Calculated properties

ScAl3C3 (P63/mmc), +1% uniaxial strain along [0001], other dimensions held by CHGNet 0.3.0 (machine-learned potential) => softest optical mode frequency at q = 0 (negative if unstable) -99.69 cm-1
Ag2MgZnH6 (Fm-3m) by PET-OMat-S (machine-learned potential) => softest optical mode frequency at q = 0 (negative if unstable) -855.2 cm-1
AgCuAl2 (R3m) by EAM (force field) (remark: doubtful: it relaxed to a cell whose proportions differ from the given one's by over 8%) => softest optical mode frequency at q = 0 (negative if unstable) 71.39 cm-1
W2MoO9 (P-3m1) by SevenNet-l3i5 (machine-learned potential) => softest optical mode frequency at q = 0 (negative if unstable) -196.8 cm-1
LiZnB2 (P-6m2) by DFT-PBE => softest optical mode frequency at q = 0 (negative if unstable) -150.6 cm-1
ZnCdGaAl3O8 (R3m), -1.5% biaxial strain in the (0001) plane by DFT-r2SCAN => softest optical mode frequency at q = 0 (negative if unstable) 153.2 cm-1
rock-salt TiN (Fm-3m), +3% shear strain between [001] and [110] by MEAM (force field) => softest optical mode frequency at q = 0 (negative if unstable) 542.5 cm-1
AuCu3-type lanthanum tristannide, +0.75% strain applied along the [001] axis by DFT-r2SCAN => softest optical mode frequency at q = 0 (negative if unstable) 37.93 cm-1
HfSiO4 (F-43m) by DFT-PBE => softest optical mode frequency at q = 0 (negative if unstable) 51.92 cm-1, average electronic part of the relative permittivity 2.233, directionally averaged long-wavelength refractive index 1.494, double refraction (n_e − n_o) 0.000; vs experiment: HfSiO4 (phase not stated): electronic permittivity = 3.8
lithium peroxide (P42/mmc) by PET-OMAD-S (machine-learned potential) => softest optical mode frequency at q = 0 (negative if unstable) -852.5 cm-1
NaZnAs (P4/nmm), +0.75% isotropic strain within the (001) plane by DFT-PBE => softest optical mode frequency at q = 0 (negative if unstable) 52.88 cm-1
FeCoNi2 (Fm-3m) by MACE-MPA-0 (machine-learned potential) => softest optical mode frequency at q = 0 (negative if unstable) 157.4 cm-1
Mg4Se3Te (P3m1) by PET-MAD-S 1.6 (machine-learned potential) => softest optical mode frequency at q = 0 (negative if unstable) 36.54 cm-1
zinc-blende ZnS, +1% isotropic strain within the (111) plane by PET-OMAD-S+D3(BJ) (machine-learned potential) => softest optical mode frequency at q = 0 (negative if unstable) 285.4 cm-1
BaPd2Sb2 (P4/mmm) by rev-vdW-DF2 => softest optical mode frequency at q = 0 (negative if unstable) 25.13 cm-1
Al2NP (P4/mmm) by PET-MAD-S 1.6 (machine-learned potential) => softest optical mode frequency at q = 0 (negative if unstable) -315.3 cm-1